DFT results

With r²SCAN, we obtain for Bi₃In₄P (P4̄3m) (at the lattice parameters of In₄AsBi₃) a mean nearest-neighbor separation of 2.761 angstrom and a mean P-site bond distance (CN = 4) of 2.663 angstrom.

With r²SCAN, we obtain for As₅GaSc₄ (Imm2) (at the lattice parameters of In₄GaAs₅) a mean nearest-neighbor separation of 2.573 angstrom and a mean Sc-site bond distance (CN = 4) of 2.634 angstrom.

With r²SCAN, we obtain for AgCuIn (I4mm) (-4.5% biaxial strain in the (100) plane, other dimensions held) a mean nearest-neighbor separation of 2.662 angstrom, a minimum first-shell coordination distance d_min of In of 2.688 angstrom and a longest In–neighbour distance in the first coordination sphere of 3.276 angstrom.

Calculations on chromium monocarbide (CrC) (Cmcm) (at the lattice parameters of CrB) with PBEsol yield a mean nearest-neighbor separation of 1.918 angstrom and a mean C-site bond distance (CN = 2) of 1.984 angstrom.

Calculations on O₈Pb₂Ti₃ (C2/m) (+1.5% biaxial strain in (010), no Poisson relaxation) with r²SCAN yield a mean nearest-neighbor separation of 2.005 angstrom, a minimum first-shell coordination distance d_min of Pb of 2.285 angstrom and a longest Pb–neighbour distance in the first coordination sphere of 2.351 angstrom.

With r²SCAN, we obtain for Ga₂Os (I4/mmm) (at the lattice parameters of OsAl₂) a mean nearest-neighbor separation of 2.616 angstrom and a mean Ga-site bond distance (CN = 14) of 2.799 angstrom.

With r²SCAN, we obtain for Ga₃GeSr₂ (Pmm2) (at the lattice parameters of Sr₂Al₃Ge) a mean nearest-neighbor separation of 2.843 angstrom and a mean Ga-site bond distance (CN = 3) of 2.531 angstrom.

Calculations on paraelectric barium monoaluminate (+1.5% strain along the [11̄00] axis, no transverse cell relaxation) with HSE06 yield a mean nearest-neighbor separation of 1.913 angstrom, a minimum first-shell coordination distance d_min of Ba of 2.902 angstrom and a longest Ba–neighbour distance in the first coordination sphere of 3.055 angstrom.